| compound | system | functional | remark | result |
|---|---|---|---|---|
| InGaZnO4 (amorphous, quench rate = 270 K/ps) | O atom (bonded to 1 In and 2 Ga at 1.90 to 2.08 Å), non-defective cell, melt-quench realization 4 | r2SCAN with semicore states | such values missed their lab check; a learned potential made the glass | C_Q(¹⁷O) 5.07 MHz |
| methylated amorphous SiO2 with 2.8 × 10¹⁴ Si-CH3/cm² and 1.4 × 10¹⁴ OH/cm² (SiOCH model) | butylphosphonic acid adsorbed, supercell area 1.45 nm², p_gas = 10 Pa | transition-state theory on optB88-vdW//r2SCAN+rVV10 | not checked against measurements; one patch of a glass that a learned potential made; the slab may have a lower form | log10 of the equilibrium fractional coverage by the intact molecule at 250 °C, ignoring reactions -2.3 |